DFT results

trigonal CaO6WZr (space group P312) by BEEF-vdW (remark: without LO-TO splitting) => highest zone-center phonon frequency 748 cm-1